r²SCAN gives hcp Ag [P63/mmc] (started as hcp) (remark: doubtful) an avg. Fermi velocity vF of 13.32 10⁵ m/s and an E − E_fcc of -1.15 meV atom⁻¹. RPBE+D3 predicts that hcp Cd [P63/mmc] (-1.5% biaxial strain in the (10-10) plane) has an avg. Fermi velocity vF of 11.90 10⁵ m/s and an avg. in-plane stress (+ = tension) of -0.803 GPa. r²SCAN predicts that hexagonal close-packed Re (at p = 2.5 GPa) (remark: doubtful) has an avg. Fermi velocity vF of 5.316 10⁵ m/s. optB86b-vdW predicts that CsCl-type CoAl ([001] axis strained uniaxially by +1%) (remark: doubtful) has an avg. Fermi velocity vF of 2.877 10⁵ m/s. r²SCAN gives cubic RhGa3 [Pm-3m, no. 221] (lattice parameters set to RhAl3 values) (remark: doubtful) an avg. Fermi velocity vF of 4.689 10⁵ m/s. rev-vdW-DF2 gives cubic ReO3 (at p = 5 GPa) an avg. Fermi velocity vF of 8.471 10⁵ m/s. r²SCAN predicts that hcp Mg (remark: doubtful) has an avg. Fermi velocity vF of 9.749 10⁵ m/s. PBE gives alpha-Ti (ε_biax = -2.4% in the (0001) plane, all other strains zero) (remark: doubtful) an avg. Fermi velocity vF of 2.579 10⁵ m/s. PBE gives CrB-type CaSi [Cmcm, no. 63] (at p = 8 GPa) (remark: doubtful) an avg. Fermi velocity vF of 3.437 10⁵ m/s. MS2 gives L21 ZrAu2In (remark: doubtful) an avg. Fermi velocity vF of 7.296 10⁵ m/s. r²SCAN gives beta-PdCu (at p = 5 GPa) an avg. Fermi velocity vF of 4.324 10⁵ m/s, an intraband plasma frequency ωp (isotropic average) of 6.127 eV and an orientation-averaged ρλ product of 9.375 10⁻¹⁶ Ω m². LDA predicts that hexagonal RuIr [P-6m2, no. 187] (remark: doubtful) has an avg. Fermi velocity vF of 5.719 10⁵ m/s. LDA predicts that hexagonal RhAl3 [P-6m2, no. 187] (remark: doubtful) has an avg. Fermi velocity vF of 5.576 10⁵ m/s. PBEsol gives hexagonal MoAl2 [P6/mmm, no. 191] (remark: doubtful) an avg. Fermi velocity vF of 4.009 10⁵ m/s. PBEsol gives TaMoCN [P3m1] (remark: doubtful) an avg. Fermi velocity vF of 3.660 10⁵ m/s. PBEsol gives RuCu2Al [F-43m] an avg. Fermi velocity vF of 5.148 10⁵ m/s, a G_VRH of 60.64 GPa, a Young's modulus (Voigt–Reuss–Hill average) of 164.6 GPa, an elastic modulus C11 of 219.7 GPa, an elastic modulus C12 of 178.7 GPa and an elastic modulus C44 of 120.4 GPa.